| crystal | space group | method | shear modulus [GPa] | Young's modulus [GPa] |
|---|---|---|---|---|
| MgNb6O16 | P1 | r2SCAN | 74 | 190 |
| Zr₃B₄C | R3̄m | PBEsol | 220 | 509 |
| Au₂SbAsTe₂ | P2₁ | r2SCAN+rVV10 | 18 | 47 |
| NiPd₄O₅ | Cccm | r2SCAN+U | 41 | 114 |
| beta-CrPO₄ | Cmcm | r2SCAN+U | 89 | 219 |
| Bi₂GeTe₄ | R3̄m | r2SCAN+rVV10 | 22 | 54 |
| VOF₃ | I4₁/a | r2SCAN | 13 | 30 |
| Lu2MoO6 | P2/c | r2SCAN+U | 80 | 209 |
| Ca₆FeN₅ | P6₃/mcm | r2SCAN | 39 | 101 |
| AgAlSe₂ | Pna2₁ | r2SCAN+rVV10 | 17 | 47 |
| Hf2N2Cl | P-3m1 | r2SCAN | 29 | 81 |
| 1T-LiTiS₂ | - | r2SCAN | 47 | 113 |